Compound, Case, Theory, Remark, Lattice thermal conductivity κ_L at 200 K [W/m-K], Lattice thermal conductivity κ_L at 400 K [W/m-K], Lattice thermal conductivity κ_L at 600 K [W/m-K]
4H-SiC, "H-for-C substitution, 4H phase, k site of the C sublattice, net charge -1, off-center relaxation of H, N_def = 1 x 10^20 cm^-3, no phonon scattering by free electrons or holes, mean over directions", HSE06 (partly with r2SCAN force constants) + T-matrix and Boltzmann transport, "the same calculation in r2SCAN missed its lab check on dopants that give free carriers; the defect's scattering is probably a little low; from a small supercell, whose images affect the defect strongly; rough, as an atom is too loosely held to be harmonic", 119, 82.2, 65.7